Calculated properties

r2SCAN+D3(BJ)-ATM+SOC run on Hf2TiMoN2(010) slab (No. 38), t_film = 11.2 Å finished: surface formation energy = 2.9 J/m^2
PBEsol run on MgZrZn2(110) slab (No. 123), t_film = 10.9 Å finished: surface formation energy = 1.4 J/m^2
PET-OMat-S (machine-learned potential) run on In3Ga2As4Sb(11-20) slab (No. 160), t_film = 6.4 Å finished: surface formation energy = 0.4 J/m^2
PBEsol run on TiWNi2Si2(010) slab (No. 11), t_film = 9.0 Å finished: surface formation energy = 2.9 J/m^2
r²SCAN run on AgSbSe3(100) slab (No. 12), t_film = 13.6 Å finished: surface formation energy = 0.3 J/m^2
WC run on ScIn2AlN4(11-20) slab (No. 160), t_film = 4.7 Å (remark: doubtful: it includes the strain energy of another functional's geometry) finished: surface formation energy = 2.3 J/m^2
PBEsol run on K3H2F(100) slab (No. 71), t_film = 7.7 Å finished: surface formation energy = 0.3 J/m^2
LDA run on CsHgBrI2 (P21/m), (010) surface, 6.7 Å film (remark: doubtful: it includes the strain energy of another functional's geometry) finished: surface formation energy = 0.1 J/m^2
vdW-DF3-opt2 run on Pt4B(0001) slab (No. 166), t_film = 21.0 Å (remark: doubtful: it includes the strain energy of another functional's geometry) finished: surface formation energy = 1.6 J/m^2
WC run on TaSi (P213), (001) surface, 10.0 Å film (remark: doubtful: it includes the strain energy of another functional's geometry) finished: surface formation energy = 2.4 J/m^2
MACE-MPA-0 (machine-learned potential) run on CsKPt2O4(010) slab (No. 38), t_film = 10.2 Å finished: surface formation energy = 0.1 J/m^2
r2SCAN+rVV10 run on Ni5Ga2Sb (I4/mmm), (100) surface, 3.7 Å film finished: surface formation energy = 1.7 J/m^2
r²SCAN run on Sc3RhGa2 (P4/mmm), (110) surface, 4.6 Å film finished: surface formation energy = 1.4 J/m^2
PET-OMat-S (machine-learned potential) run on SrAg2Te2(10-11) slab (No. 164), t_film = 3.5 Å finished: surface formation energy = 0.2 J/m^2
PET-OMat-S (machine-learned potential) run on K3NbSe2Te2(110) slab (No. 42), t_film = 20.2 Å finished: surface formation energy = 0.1 J/m^2
PBEsol run on MgYPd4Sn2 (R-3m), (11-20) surface, 4.6 Å film finished: surface formation energy = 1.0 J/m^2